DFT results

* B₄CoFe₃ [#44]: DFT-PBE density of electronic states g(E) within roughly 0.4 eV on either side of the Fermi level 0.617 states/eV per atom, spin polarization ratio near the Fermi energy -45.98 %, largest on-site spin moment 1.516 μB
* gallium(II) selenide (GaSe), freestanding sheet, cell parameters taken from GaS: DFT-PBE CBM depth below vacuum 3.61 eV